amorphous InGaZnO4 cooled from the melt at 270 K/ps, O atom (bonded to 2 In and 2 Zn; to 3 In and 1 Zn without the defect; 3.48 Å from the defect) at interstitial H (charge -1; as a hydroxyl; nearest metals Zn at 2.6 Å, Zn at 2.7 Å, Zn at 2.8 Å, In at 2.9 Å and In at 3.3 Å) | r2SCAN (remark: not checked against measurements; a learned potential made the glass; metals trap two of the electrons, and in HSE06 such forms are almost never as stable as charge +1; includes a lasting rearrangement of the glass; without the cell's charged background, about 0.2 eV higher per unit of positive charge; with the core hole its sign may differ) | initial-state O 1s binding energy relative to the average for oxygen in the defect-free film 0.13 eV | change in the atom's initial-state O 1s binding energy on introducing the defect 0.24 eV